Computed values

compound, symmetry, system, method, remark, result
NiPO3, -, ultrathin sheet, DFT-PBEsol, not the ground state, mean nearest-neighbor separation 1.671 Å; vertical height h between the lowest and highest atoms 2.672 Å; lattice constant a 4.814 Å; average distance from the Ni site to its 6 nearest neighbors 2.118 Å
tetragonal VNbMo2O10, P4mm, strained +3.6% in shear between [001] and [100], DFT-PBE, -, mean nearest-neighbor separation 1.762 Å; minimum first-shell distance around Mo 1.782 Å; largest Mo–ligand distance in the first coordination shell 1.801 Å